Calculated properties

r2SCAN ΔSCF on r2SCAN+rVV10 geometries run on OH-terminated 4H-SiC(0001) (one OH per surface Si atom), Ti atom (in C6H18N3Ti; bonded to 3 N, and to O of the surface) of the adsorbed product of the step O-H* + Ti(NMe2)4 → O-Ti(NMe2)3* + HNMe2, adsorbate coverage of 1.02 per nm² (remark: its lab check passed, but had no case like this; an idealized termination; its calibration, in a metal, may not carry over; the product may have lower forms; less sure for a transition metal in a compound) finished: Ti 2p3/2 core ionization energy (relative to the vacuum level of the surface with no adsorbate, calibrated using one experimental peak) = 461.25 eV
r2SCAN+rVV10 run on hydroxylated α-cristobalite SiO2(101) (single silanols, 4.9 OH/nm²), band of the antisymmetric Mo-Cl stretch of Cl bonded to Mo (the higher in wavenumber of 2 such; one mode per cell) at the reacting site before the step O-MoCl4* + AlMe3 → O-MoMeCl3* + AlMe2Cl (earlier: MoCl5 binds at O-H and loses Cl as HCl), cell area 1.6 nm² (remark: not checked against measurements) finished: integrated IR absorption intensity per cell, polarised along the surface normal = 0.3 km/mol
HSE run on h-boron nitride, N_B–Mg_B center, at the measured lattice, charge 0, spin 1/2, about C1 symmetry, nucleus: N with 1 N at 1.39 Å and 2 B at 1.45 to 1.47 Å, 1.39 Å from the atom with the most spin finished: ¹⁴N A-tensor eigenvalue of smallest magnitude = -1.48 MHz, ¹⁴N principal hyperfine coupling constant (middle by magnitude) = -1.77 MHz, principal ¹⁴N hyperfine coupling constant of largest magnitude = 10.6 MHz, core-polarization contribution to the ¹⁴N isotropic hyperfine coupling constant = -3.07 MHz
HISS run on In-on-Si substitutional defect near the amorphous SiO2/amorphous InGaZnO4 heterointerface, 5.8 Å into the amorphous SiO2 from interface 2, at a site bonded to 4 O, Fermi level at the VBM of amorphous InGaZnO4, against tetragonal In and Si (remark: one site in one model; not converged with the cell's size; a hybrid's energy for a metal is a doubtful reference; not checked against measurements) finished: formation energy for a defect charge of +2 = 3.68 eV, formation energy for a defect charge of +1 = 5.61 eV
HSE06-D3(BJ)//r2SCAN+rVV10 run on clean InAs(001)-β2(2×4), reaction Al(CH3)3(g) → Al(CH3)2* + CH3* (dissociative adsorption; Al(CH3)2 goes to the As atom and CH3 to the In atom) at a threefold atom at the trench's edge and the dimer atom that it bears (bare In and bare As), 2.96 nm² cell (remark: not checked against measurements) finished: adsorption energy of the reactant before it reacts (negative values mean binding) = -1.14 eV, reaction energy ΔE, separated reactants → product = -1.10 eV
r2SCAN with half a core hole run on amorphous oxide with a metal composition of In:Ga:Zn = 5:1:3, O atom (neighbours Zn at 1.99 Å (which has 3 O), In at 2.13 Å (5 O), In at 2.25 Å (6 O), In at 2.41 Å (5 O); 2.51 Å from the defect) at an O vacancy (charge 0; the missing O was bonded to 2 In and 2 Zn; nearest metals Zn at 1.6 Å, Zn at 1.7 Å, In at 2.0 Å, In at 2.3 Å and Ga at 3.3 Å) (remark: such values missed their lab check; a learned potential made the glass; the structure isn't a minimum in HSE06) finished: change in oxygen K-edge X-ray absorption onset energy from that of the same atom without the defect = -0.72 eV, change in oxygen K-edge X-ray absorption centroid energy from that of the same atom without the defect = -0.33 eV
r2SCAN+rVV10 run on P21/c monoclinic phase of HfO2 with Ba dopants on 3.12% of cation sites and Mo co-dopants on 3.12%, 0 GPa, Hf30BaMoO64 quasirandom supercell, single configuration finished: average transverse effective charge Z*T of Ba = 2.92 e, average transverse effective charge Z*T of Hf = 5.17 e, average transverse effective charge Z*T of Mo = 6.38 e, average transverse effective charge Z*T of O = -2.57 e
LAK on r2SCAN geometries run on amorphous In-Ga-Zn oxide (In:Ga:Zn = 5:1:6), Zn atom (bonded to 4 O at 1.94 to 2.05 Å), defect-free, quenched sample 7 (remark: such values missed their lab check; a learned potential made the glass) finished: ⁶⁷Zn quadrupole coupling constant (C_Q) = 30.0 MHz
r²SCAN run on alpha-aluminum(III) oxide (space group R-3c), V_O–Ge_Al center, total magnetic moment 0 μB for q = +3 and 1 μB for q = +2, metastable configuration at q = +3 (remark: one charge is never the lowest (negative U); the pair isn't bound at some charges; such values missed their lab check) finished: emission linewidth at 0 K for electron capture by the +3 charge state = 0.70 eV
r2SCAN+rVV10 run on lone Ca atom on free-standing graphene with a N–O alternately co-doped double vacancy (4 rim atoms substituted), at the top of the penetration barrier (remark: the spin state depends on the k-mesh) finished: μ_Ca (Hirshfeld) = 0.02 μ_B, total spin moment of the cell = 0.86 μ_B
HISS run on interstitial O near the interface of amorphous HfO2 on amorphous Al2O3, 1.8 Å into the amorphous HfO2 from interface 1, bonded to 2 Al + 1 O at charge +2, bonded to 4 Al at charge -2 (remark: one site in one model; a metastable level in HSE06; not converged with the cell's size; its depth differs with its charge; the same calculation in HSE06 missed its lab check) finished: Fermi level above the amorphous HfO2 VBM at which charge states -1 and -2 have equal formation energy = 1.55 eV
PBEsol on r2SCAN geometries run on orthorhombic molybdenum mononitride (space group Pnma), Y impurity, chemical potentials bounded by the elemental phases or spontaneous vacancy formation, competing compounds not considered (remark: the same calculation in r2SCAN missed its lab check; the perfect host can distort, which makes this less sure; this route is in doubt) finished: equilibrium activation energy for diffusion by the Mo vacancy mechanism, relative to its most stable site (Mo-rich limit) = 3.82 eV, equilibrium activation energy for diffusion by the Mo vacancy mechanism, relative to its most stable site (N-rich limit) = 2.75 eV